Computed values

Calculations on Bi2 N2 Sc3 (R-3m) with r²SCAN+D4 yield an E_f of -1.45 eV per atom. Calculations on Ba26EuGe12O3 (I4/m) with DFT-r2SCAN yield an E_f of -0.92 eV per atom. Calculations on O7 Sc5 (C2/m) with r²SCAN+rVV10 yield an E_f of -3.76 eV per atom. Calculations on Na2 Ni1 O4 Zn1 (P2/m) with DFT-r2SCAN yield an E_f of -1.42 eV per atom. Calculations on Fe1 Ge4 Ni3 (Pm) with DFT-r2SCAN yield an E_f of -0.17 eV per atom. Calculations on Ac1 H2 La1 N2 Na2 O2 (C2/m) with PBE0 yield an E_f of -1.46 eV per atom. Calculations on Al1 C3 Ti4 (P6_3/mmc) with DFT-r2SCAN yield an E_f of -0.91 eV per atom. Calculations on SrTiO3 (R-3) with r²SCAN+U+rVV10 yield an E_f of -3.35 eV per atom. Experiment gives SrTiO3 (cubic, Pm-3m) a formation enthalpy of -1684 kJ/mol.